Calculations on ordered VSi0.5Ge1.5 [Amm2, orthorhombic] with DFT (r2SCAN) yield a calculated energy gap of 0.00 eV.